iridium (space group Fm-3m), self-supporting film (orientation (111), thickness 3.11 nm), 14 atomic layers, with 7.8 H atoms/nm² adsorbed in an ordered layer on the top face | r2SCAN | vertical distance of hydrogen above the slab's uppermost atom 1.59 Å | d_min(H_ads–Ir) 1.59 Å
ruthenium aluminide (space group Pm-3m), self-supporting film (orientation (111), thickness 1.12 nm), 13 atomic layers, both faces Al-terminated, with 6.5 H atoms/nm² adsorbed in an ordered layer on the top face | r2SCAN | vertical distance of hydrogen above the slab's uppermost atom 0.87 Å | d_min(H_ads–Ru) 1.68 Å | d_min(H_ads–Al) 2.01 Å